| compound | system | functional | remark | result |
|---|---|---|---|---|
| monoclinic ZrO₂ | nitrogen in an interstitial position, charge -1, at a 3-fold site of O, C1 symmetry, local vibrational mode: the only one, mainly a stretch of O-N | r2SCAN meta-GGA | the structure may be metastable in r2SCAN | fraction of the mode's kinetic energy localized on the defect's N atom 0.52; modal KE fraction (O neighbour, 1.49 Å from defect N) 0.46 |
| two-atom system of uncharged Ni and Lu in free space | lowest electronic state found, relative to the separate atoms | scalar-relativistic ωB97M-V | not checked against measurements | energy relative to the separated atoms at R = 0.3 Å 10822.2 eV; energy relative to the separated atoms at R = 0.35 Å 7145.8 eV; energy relative to the separated atoms at R = 0.4 Å 4803.7 eV; energy relative to the separated atoms at R = 0.45 Å 3328.4 eV; energy relative to the separated atoms at R = 0.5 Å 2373.3 eV; energy relative to the separated atoms at R = 0.6 Å 1269.7 eV |
| a Ga dangling bond (backed by three N) near the interface of SiO2 on the polar faces of GaN | 0.7 Å into the GaN from interface 1, the Ga face, (0001), of GaN against SiO2, total charge 0, reaction: Ga• + H2O → Ga-OH + H | HISS | one path at one site in one model; the dangling bond's spin starts on another atom; the released atom ends up bonded, not free; not checked against measurements | energy of the reaction-path starting point relative to the neutral dangling bond and H₂O at infinite separation -1.45 eV |
| V_O + 2H defect complex in low-density amorphous InGaZnO₄ (5.24 g cm⁻³) | mean over sites | HSE06 + transition-state theory with r2SCAN prefactors | a learned potential made the glass; not checked against measurements | log10 k_hop(100 °C) in s⁻¹, minimum-Ea H migration between metal cations, defect charge 0 2.7; log10 k_hop(250 °C) in s⁻¹, minimum-Ea H migration between metal cations, defect charge 0 5.6; log10 k_hop(400 °C) in s⁻¹, minimum-Ea H migration between metal cations, defect charge 0 7.2 |
| an O vacancy holding one H in amorphous In-Ga-Zn oxide (In:Ga:Zn = 10:1:1) | - | HISS | a learned potential made the glass; not checked against measurements; leaves out levels buried in the valence band; some of its traps are shallow in r2SCAN, and may ionise in a larger cell | inter-site standard deviation of the occupied defect-state Kohn-Sham eigenvalue, charge -1 0.38 eV |
| amorphous SiO₂ with a surface OH density of 4.1 nm⁻² | band of the O-H stretch of OH bonded to Si (2 modes per cell) at the reacting site before the step O-H* + SiPh(OMe)3 → O-SiPh(OMe)2* + MeOH, 1.5 nm² cell | r2SCAN+rVV10 | not checked against measurements; one small patch, and a learned potential made the glass | absolute IR intensity A per cell (E-field perpendicular to the surface) 65 km/mol |
| aluminum-doped tetragonal HfO₂ (space group P42/nmc) with Al on 6.25% of its cation sites and compensating vacancies on 1.56% of its O sites | clamped to the polar phase's (001) plane at +1% biaxial strain, in its own lowest orientation, one quasi-random Hf30Al2O63 cell | r2SCAN+rVV10 | this method missed its lab check; the tetragonal cell is distorted, and is tetragonal only on average | energy relative to the polar orthorhombic Pca2_1 film 23.9 meV per formula unit |
| tetragonal (P42/nmc) ZrO2 with Sm on 6.25% of the cation sites and compensating vacancies on 1.56% of the O sites | stress-free, one quasi-random Zr30Sm2O63 cell | r2SCAN+rVV10 | - | average Born effective charge of Sm 4.11 e; average Born effective charge of Zr 5.43 e; average Born effective charge of O -2.72 e |